DFT results

Calculations on In2GaSe3 (space group C2/m) with PBE+D3(BJ) yield an electron effective mass of 0.18 electron masses.
In the lab, Si3N4 (amorphous) shows an electron mass of 0.5 m_e (film, approximate value). Calculations on willemite-II Si3N4 (space group I-43d) (+2.4% uniaxial strain along [001], other dimensions held) with DFT-PBE (remark: doubtful: the k-points may have missed a band edge, or a crossing of bands) yield an electron effective mass of 0.77 electron masses.
Calculations on KNaMgF4 (space group I4mm) (-3.6% biaxial strain in the (001) plane) with DFT-PBEsol yield an electron effective mass of 0.57 electron masses.
Calculations on MgHgZnTe3 (space group Imm2) with DFT-PBEsol yield an electron effective mass of 0.07 electron masses.
Calculations on α-SnSe (space group Pnma) (+0.75% uniaxial strain along [010]) with rev-vdW-DF2 yield an electron effective mass of 0.15 electron masses.
With optB88-vdW, we obtain for tetragonal PbTiO3 (+2% biaxial strain in the (110) plane, other dimensions held) (remark: doubtful) an electron effective mass of 0.93 electron masses.
Calculations on Cd3HgZnS5 (space group Cm) with DFT-PBEsol yield an electron effective mass of 0.09 electron masses.
With DFT-PBE, we obtain for B3Al2Sb5 (space group C2) an electron effective mass of 0.31 electron masses.
With DFT-PBE, we obtain for RbPbI3 (space group Pnma) an electron effective mass of 0.49 electron masses.
With rSCAN, we obtain for Ba2CaWS6 (space group I4/m) an electron effective mass of 0.43 electron masses.
Calculations on spinel ZnSc2O4 with DFT-r2SCAN yield an electron effective mass of 0.47 electron masses.
With WC, we obtain for HfSiO4 (space group P-421m) an electron effective mass of 1.49 electron masses.
With DFT-r2SCAN, we obtain for Hg2Zn2S3Se (space group P3m1) an electron effective mass of 0.08 electron masses.
With WC, we obtain for Zn2SSe (space group P-4m2) an electron effective mass of 0.12 electron masses.
With PBEsol+D3(BJ), we obtain for CdZnTe2 (space group P-4m2) (-0.8% uniaxial strain along [001]) an electron effective mass of 0.08 electron masses.
Calculations on Ba3ZrTi2O9 (space group P4/mmm) (+3% shear strain between [110] and [001]) with DFT-r2SCAN yield an electron effective mass of 0.71 electron masses.
Calculations on SnGeSi2O8 (space group Immm) (+3% shear strain between [001] and [100]) with DFT-PBE yield an electron effective mass of 0.27 electron masses.
With GLLB-SC, we obtain for Ca3Al2N4 (space group C2/c) an electron effective mass of 0.37 electron masses.
Calculations on KLaHf2O6 (space group Amm2) with DFT-PBEsol yield an electron effective mass of 0.64 electron masses.
With DFT-PBEsol, we obtain for YSc3O6 (space group R3) (+2.4% uniaxial strain along [0001]) an electron effective mass of 1.54 electron masses.
With LAK, we obtain for GaAlN2 (space group P3m1) (-3.6% biaxial strain in the (0001) plane) an electron effective mass of 0.29 electron masses.
With GLLB-SC, we obtain for Sr2SnTiO6 (space group Fm-3m) (at 10 GPa) (remark: doubtful) an electron effective mass of 2.84 electron masses.
With DFT-r2SCAN, we obtain for cubic BaCl2 (+1.5% uniaxial strain along [001]) an electron effective mass of 0.41 electron masses.
With DFT (LDA), we obtain for YGaAl2N4 (space group P-42m) (on the lattice of InGaAl2N4) an electron effective mass of 0.26 electron masses.